First-principles data

| crystal | space group | case | method | remark | result |
|---|---|---|---|---|---|
| ZB AsGa | - | W<sub>Ga</sub> center, q = +1, S = 2/2, without phonon–carrier scattering, n<sub>def</sub> = 1×10²⁰ cm⁻³ | r2SCAN + T-matrix and Boltzmann transport | this method missed its lab check on dopants that give free carriers; the defect's scattering is probably a little low; leaves out scattering by the defect's spin or reorientation | lattice thermal conductivity at 300 K (free paths limited by boundaries to 20 nm) 5.69 W/(m K); lattice thermal conductivity at 300 K (free paths limited by boundaries to 100 nm) 11.1 W/(m K); lattice thermal conductivity at 300 K (free paths limited by boundaries to 1000 nm) 18.6 W/(m K) |
| wurtzite GaN | P6<sub>3</sub>mc, #186 | Si<sub>Ga</sub> center, defect charge +1, conc. 1E20 cm-3, w/o free-carrier scattering, directional avg. | HSE06 (partly with r2SCAN force constants) + T-matrix and Boltzmann transport | the same calculation in r2SCAN missed its lab check on dopants that give free carriers; the defect's scattering is probably a little low | lattice thermal conductivity at 300 K (free paths limited by boundaries to 20 nm) 17.9 W/(m K); lattice thermal conductivity at 300 K (free paths limited by boundaries to 100 nm) 42.5 W/(m K); lattice thermal conductivity at 300 K (free paths limited by boundaries to 1000 nm) 90.9 W/(m K) |
| diamond-cubic Ge | - | Li<sub>i</sub> center, charge state +1, free-carrier scattering neglected, defect concentration 1 × 10²⁰ cm⁻³ | HSE06 (partly with r2SCAN force constants) + T-matrix and Boltzmann transport | the same calculation in r2SCAN missed its lab check on dopants that give free carriers | lattice thermal conductivity at 300 K (free paths limited by boundaries to 20 nm) 7.82 W/(m K); lattice thermal conductivity at 300 K (free paths limited by boundaries to 100 nm) 17.5 W/(m K); lattice thermal conductivity at 300 K (free paths limited by boundaries to 1000 nm) 33.9 W/(m K) |
| alpha-Al2O3 | R-3c | Sn on Al's site, charge +1, no free-carrier scattering, 1e20 defects/cm³ | PBEsol (partly with r2SCAN force constants) + T-matrix and Boltzmann transport | the same calculation in r2SCAN missed its lab check on dopants that give free carriers; the defect's scattering is probably a little low | lattice thermal conductivity at 300 K (perpendicular to c) 27.3 W/(m K); lattice thermal conductivity at 300 K (along c) 27.3 W/(m K) |
| 4H-CSi | - | Cu<sub>C</sub> center, 4H polytype, quasi-cubic C site, charge q = 0, spin moment 3 μ<sub>B</sub>, isotropic average | HSE06 (partly with r2SCAN force constants) + T-matrix and Boltzmann transport | the same calculation in r2SCAN missed its lab check; leaves out scattering by the defect's spin or reorientation; rough, as it's largely extrapolated to long waves; from a small supercell, whose images affect the defect strongly | lattice thermal conductivity at 300 K (1e21 defects/cm³) 65.1 W/(m K) |
| monoclinic Ga<sub>2</sub>O<sub>3</sub> | - | V_O, threefold-coordinated O site with two octahedral Ga neighbors, neutral charge state, defect concentration 1×10²⁰ cm⁻³, directionally averaged | HSE06 (partly with r2SCAN force constants) + T-matrix and Boltzmann transport | the same calculation in r2SCAN missed its lab check; a lower structure may have been missed; this charge state may not be the stable one | lattice thermal conductivity at 300 K (free paths limited by boundaries to 20 nm) 5.14 W/(m K); lattice thermal conductivity at 300 K (free paths limited by boundaries to 100 nm) 7.84 W/(m K); lattice thermal conductivity at 300 K (free paths limited by boundaries to 1000 nm) 11.2 W/(m K) |
| wurtzite AlN | P6<sub>3</sub>mc, #186 | C<sub>Al</sub> center, q = -1, C relaxed off-site, no electron–phonon scattering, defect density 1e20 cm⁻³, isotropic average | r2SCAN + T-matrix and Boltzmann transport | this method missed its lab check on dopants that give free carriers; the defect's scattering is probably a little low | lattice thermal conductivity at 300 K (with only the defect's force-constant change) 178 W/(m K) |
| cubic diamond (C) | - | Si<sub>i</sub> center, charge state 0, 2 unpaired spins | HSE06 (partly with r2SCAN force constants) + T-matrix and Boltzmann transport | the same calculation in r2SCAN missed its lab check; leaves out scattering by the defect's spin or reorientation; rough, as it's largely extrapolated to long waves; from a small supercell, whose images affect the defect strongly | lattice thermal conductivity at 300 K (1e21 defects/cm³) 213 W/(m K) |
| GaInO<sub>4</sub>Zn | R3m, #160 | Mg<sub>i</sub> center, ordered approximant, net defect charge +2 e, 1×10²⁶ defects/m³, e-ph scattering omitted | PBEsol (partly with r2SCAN force constants) + T-matrix and Boltzmann transport | the same calculation in r2SCAN missed its lab check on dopants that give free carriers; the defect's scattering is probably a little low; the real, disordered material conducts heat much less well | lattice thermal conductivity at 300 K (perpendicular to c) 19.6 W/(m K); lattice thermal conductivity at 300 K (along c) 16.2 W/(m K) |
| bixbyite In<sub>2</sub>O<sub>3</sub> | - | Li<sub>In</sub> center, C2 site of the In sublattice, net charge -2, 1x10^20 defects per cm^3, ignoring scattering by free electrons and holes | r2SCAN + T-matrix and Boltzmann transport | this method missed its lab check on dopants that give free carriers; the defect's scattering is probably a little low; the change in the bonds probably reaches beyond the atoms calculated; rough, as an atom is too loosely held to be harmonic | lattice thermal conductivity at 300 K (with only the defect's force-constant change) 8.58 W/(m K) |
| diamond cubic Si | Fd-3m | V on Si's site, charge -1, 2 unpaired electrons, no free-carrier scattering | HSE06 (partly with r2SCAN force constants) + T-matrix and Boltzmann transport | the same calculation in r2SCAN missed its lab check on dopants that give free carriers; leaves out scattering by the defect's spin or reorientation; from a small supercell, whose images affect the defect strongly | lattice thermal conductivity at 300 K (1e17 defects/cm³) 173 W/(m K); lattice thermal conductivity at 300 K (1e18 defects/cm³) 169 W/(m K); lattice thermal conductivity at 300 K (1e19 defects/cm³) 145 W/(m K); lattice thermal conductivity at 300 K (1e20 defects/cm³) 87.1 W/(m K); lattice thermal conductivity at 300 K (1e21 defects/cm³) 33.7 W/(m K) |
| MgO | Fm-3m | interstitial C, neutral, 2 unpaired electrons, 1e20 defects/cm³ | r2SCAN + T-matrix and Boltzmann transport | this method missed its lab check; leaves out scattering by the defect's spin or reorientation | lattice thermal conductivity at 300 K (free paths limited by boundaries to 20 nm) 15.4 W/(m K); lattice thermal conductivity at 300 K (free paths limited by boundaries to 100 nm) 23.4 W/(m K); lattice thermal conductivity at 300 K (free paths limited by boundaries to 1000 nm) 31.2 W/(m K) |